ZnO (P63mc) with Nb on 6.25% of the Zn sites (2.6×10²¹ cm⁻³), periodic array of neutral dopants, at the undoped r2SCAN lattice, no spin-orbit coupling by TASK on r2SCAN geometries (remark: not checked against measurements) => share of the conduction band edge on Nb 2.4 %, spin splitting of the conduction band edge (minority minus majority) 0.153 eV
Nb-doped InGaZnO4 (R3m, 11.1% of In sites substituted, 1.4×10²¹ cm⁻³), crystal with Ga and Zn in separate layers, periodic array of neutral dopants, at the undoped r2SCAN lattice, site symmetry m, no spin-orbit coupling by LAK on r2SCAN geometries (remark: not checked against measurements; another form is close in energy, and other methods may prefer it) => share of the conduction band edge on Nb 8.3 %, spin splitting of the conduction band edge (minority minus majority) 0.067 eV